Simulation summary

## BaY2Te4 (Pnma, #62)
r2SCAN+rVV10 results
rms displacement at 298 K (Te, a): 0.105 Å
rms displacement at 298 K (Te, b): 0.099 Å
rms displacement at 298 K (Te, c): 0.106 Å

## lithium hexafluorobismuthate (R-3, #148)
DFT-r2SCAN results
rms displacement at 298 K (Li, c): 0.138 Å
rms displacement at 298 K (Li, perpendicular to c): 0.144 Å
rms displacement at 298 K (Bi, c): 0.099 Å
rms displacement at 298 K (Bi, perpendicular to c): 0.106 Å
rms displacement at 298 K (F, c): 0.140 Å
rms displacement at 298 K (F, perpendicular to c): 0.139 Å